DFT results

Task: estimate the r2SCAN+U+rVV10 result for Rb3Cu2VCl9 [P-3m1].
Answer: net magnetic moment μ 0.20 μB per atom

Task: estimate the DFT (r2SCAN) result for In2PaVO8 [#65].
Answer: ΔE_f -2.55 eV per atom

Task: estimate the DFT (r2SCAN) result for ScAgAu2Zn2 [#164].
Answer: interband ε_2 at 0.5 eV 98, interband ε_2 at 0.75 eV 55, interband ε_2 at 1 eV 30, interband ε_2 at 1.25 eV 29, interband ε_2 at 1.5 eV 22 and interband ε_2 at 2 eV 12

Q: What does r2SCAN+U give for BaYCo2O5 [#1]?
A: The O 2p orbital occupancy per atom is 5.1 and the O 2p-band center vs. E_F (occupied states) is -3.45 eV.

Q: What does r2SCAN+rVV10 give for C11H23FeN2SSi2 [P-1]?
A: The Si 3p orbital occupancy per atom is 1.5, the Si 3p-band center vs. VBM (occupied states) is -3.21 eV, the C 2p orbital occupancy per atom is 3.3, the C 2p-band center vs. VBM (occupied states) is -4.43 eV, the S 3p orbital occupancy per atom is 4.8 and the S 3p-band center vs. VBM (occupied states) is -1.59 eV.

Q: What does DFT (r2SCAN) give for Cs2Cu2IrO6 [#166]?
A: The nearest-neighbour Cu–O distance is 1.82 Å, the nearest-neighbour Ir–O distance is 1.92 Å and the nearest-neighbour Cs–O distance is 3.12 Å.

Task: estimate the DFT (r2SCAN) result for Rh5Ir7 [#12].
Answer: mean imaginary part of the interband dielectric function from 800 to 2500 nm 90

Task: estimate the r2SCAN+rVV10 result for C26H6F10N2 [P-1].
Answer: average C Bader charge 0.33 e, average H Bader charge 0.09 e, average N Bader charge -1.27 e and average F Bader charge -0.67 e

Q: What does DFT (r2SCAN) give for SrPd2SiAs [#107]?
A: The interband ε_2 at 0.5 eV is 37, the interband ε_2 at 0.75 eV is 19, the interband ε_2 at 1 eV is 20, the interband ε_2 at 1.25 eV is 16, the interband ε_2 at 1.5 eV is 14 and the interband ε_2 at 2 eV is 11.

Task: estimate the r2SCAN+rVV10 result for Ca7Sb3N2 [#139].
Answer: plasma frequency 2.05 eV, root mean square (RMS) electron velocity on the Fermi surface 3.79 ×10⁵ m/s, figure of merit ρ_0λ 45.8 ×10⁻¹⁶ Ω m², minimum plasma frequency 1.39 eV, Drude plasma energy (maximum over directions) 2.31 eV and ρ × λ (best axis) 36.6 ×10⁻¹⁶ Ω m²

Task: estimate the r2SCAN with spin–orbit coupling result for Li4PoO5 [#2].
Answer: valence-band spin splitting Δ_v 0.00 meV, spin-splitting coefficient α_VB 0.00 eV Å, magnitude of the conduction-band spin splitting 0.00 meV and CB spin-splitting coefficient α 0.00 eV Å

Q: What does DFT (r2SCAN) give for Nb5Te4 [#87]?
A: The incompressibility is 80 GPa.